First-principles data

With AFQMC on cohesion (against r2SCAN), we obtain for Ba5SrO6 (space group C2/m) a change in cohesive energy on going from DFT to auxiliary-field QMC of -0.09 eV/atom.